{"formula": "hexagonal perovskite rubidium magnesium hydride", "sg": "P6_3/mmc", "case": "temperature: 300", "xc": "Boltzmann equation in r²SCAN", "lattice thermal conductivity along the least conductive direction at 300 K (r2SCAN) [W m-1 K-1]": 6.72, "κph anisotropy (most conductive over least conductive direction) at T = 300 K in r2SCAN": 1, "r2SCAN average phonon linewidth-to-frequency ratio at 300 K [%]": 2.7, "Wigner coherence term as a fraction of the total lattice thermal conductivity at 300 K (r2SCAN, Boltzmann transport) [%]": 4.00}